DFT results

Within PBEsol on HSE06 geometries, the point defect In_Hf in monoclinic hafnia [P21/c] (charge 0, spin 1/2, about C1 symmetry, nucleus: Hf with 7 O at 2.05 to 2.25 Å, 2.11 Å from the atom with the most spin) (remark: a lower, rearranged state exists; the isotropic part lacks core polarization) is found to have a ¹⁷⁷Hf isotropic hyperfine parameter a_iso of -12.1 MHz and a dipolar ¹⁷⁷Hf hyperfine coupling constant T (A∥ = a_iso + 2T) of -0.40 MHz.